Compound; Space group; System; Functional; Result
Bi2BaO6; P-31m; Cl_{i}; the study of a defect (r²SCAN, against HSE06's band edges); "mid-gap defect formation energy in the most favourable chemical-potential limit 1.20 eV; interstitial formation energy at mid-gap (elemental reference) -0.16 eV"
Sn3Sr9O2; P-3m1; P_{i}; the study of a defect (r²SCAN, against HSE06's band edges); "mid-gap defect formation energy in the most favourable chemical-potential limit 0.91 eV; interstitial formation energy at mid-gap (elemental reference) -2.29 eV"
InZnAsSe; R3m; Sb_{As}; the study of a defect (r²SCAN+rVV10, against HSE06's band edges); mid-gap defect formation energy in the most favourable chemical-potential limit 0.46 eV
Ir3Si5; P2_1/c; Pd_{i}; the study of a defect (r²SCAN, against HSE06's band edges); "mid-gap defect formation energy in the most favourable chemical-potential limit 1.18 eV; interstitial formation energy at mid-gap (elemental reference) 0.34 eV"
6H-SiC; P6_3mc; Pd_{Si}; the study of a defect (r²SCAN, against HSE06's band edges); "mid-gap defect formation energy in the most favourable chemical-potential limit 5.65 eV; defect formation energy E_f (most stable site, EF at mid-gap, growth conditions favoring the defect) 5.65 eV"
ZnCu2SiTe2Se2; C2; vanadium replacing Si; the study of a defect (r²SCAN, against HSE06's band edges); mid-gap defect formation energy in the most favourable chemical-potential limit 1.10 eV
hexagonal Ga2S3; -; Cr_{Ga}; the study of a defect (r²SCAN, against HSE06's band edges); mid-gap defect formation energy in the most favourable chemical-potential limit 1.30 eV
InCdPSe; R3m; Pd_{In}; the study of a defect (r²SCAN+rVV10, against HSE06's band edges); mid-gap defect formation energy in the most favourable chemical-potential limit 2.98 eV
Zn4Se3S; R3m; C_{i}; the study of a defect (r²SCAN, against HSE06's band edges); "mid-gap defect formation energy in the most favourable chemical-potential limit 4.78 eV; interstitial formation energy at mid-gap (elemental reference) 4.78 eV"
ZnCdGe2P4; I-4; Cl_{i}; the study of a defect (r²SCAN, against HSE06's band edges); "mid-gap defect formation energy in the most favourable chemical-potential limit 3.39 eV; interstitial formation energy at mid-gap (elemental reference) 1.62 eV"
DyK3As2S8; C2/c; Zn_{i}; the study of a defect (r²SCAN+rVV10, against HSE06's band edges); "mid-gap defect formation energy in the most favourable chemical-potential limit 2.31 eV; interstitial formation energy at mid-gap (elemental reference) 0.39 eV"
Zn7MgO8; P3m1; Au_{Zn}; the study of a defect (r²SCAN, against HSE06's band edges); mid-gap defect formation energy in the most favourable chemical-potential limit 2.90 eV
Bi2MoO6; Aea2; interstitial Se; the study of a defect (r²SCAN, against HSE06's band edges); "mid-gap defect formation energy in the most favourable chemical-potential limit 2.49 eV; interstitial formation energy at mid-gap (elemental reference) 2.49 eV"
SnIn2MgAs4; I-42m; Cl_{i}; the study of a defect (r²SCAN+rVV10, against HSE06's band edges); "mid-gap defect formation energy in the most favourable chemical-potential limit 2.64 eV; interstitial formation energy at mid-gap (elemental reference) 0.00 eV"
InSb-I; -; S_{i}; the study of a defect (r²SCAN, against HSE06's band edges); "mid-gap defect formation energy in the most favourable chemical-potential limit 1.44 eV; interstitial formation energy at mid-gap (elemental reference) 0.45 eV"
HgCuAgSiSe4; I-4; Ga_{Si}; the study of a defect (r²SCAN, against HSE06's band edges); mid-gap defect formation energy in the most favourable chemical-potential limit 0.56 eV
Ag2CdSnSe2S2; C2; interstitial Al; the study of a defect (r²SCAN+rVV10, against HSE06's band edges); "mid-gap defect formation energy in the most favourable chemical-potential limit 2.82 eV; interstitial formation energy at mid-gap (elemental reference) -0.04 eV"
Cd5TeSe4; P3m1; interstitial Mg; the study of a defect (r²SCAN+rVV10, against HSE06's band edges); "mid-gap defect formation energy in the most favourable chemical-potential limit 1.27 eV; interstitial formation energy at mid-gap (elemental reference) -0.23 eV"
wurtzite AlN; P63mc; C on N's site; the study of a defect (r²SCAN, against HSE06's band edges); mid-gap defect formation energy in the most favourable chemical-potential limit 1.30 eV
TiHf7O16; P-1; Al_{Hf}; the study of a defect (r²SCAN, against HSE06's band edges); mid-gap defect formation energy in the most favourable chemical-potential limit 1.56 eV
Zn2HgMgSe4; I-42m; O_{i}; the study of a defect (r²SCAN+rVV10, against HSE06's band edges); "mid-gap defect formation energy in the most favourable chemical-potential limit 2.59 eV; interstitial formation energy at mid-gap (elemental reference) -0.58 eV"
HfCa2O4; Pbam; Sb_{Hf}; the study of a defect (r²SCAN, against HSE06's band edges); mid-gap defect formation energy in the most favourable chemical-potential limit -0.07 eV
olivine ZnEr2S4; -; P_{S}; the study of a defect (r²SCAN, against HSE06's band edges, with one trapped carrier's self-interaction removed); mid-gap defect formation energy in the most favourable chemical-potential limit 1.33 eV
delta-GaSe; P63mc; Sb on Se's site; the study of a defect (r²SCAN+rVV10, against HSE06's band edges); mid-gap defect formation energy in the most favourable chemical-potential limit 0.64 eV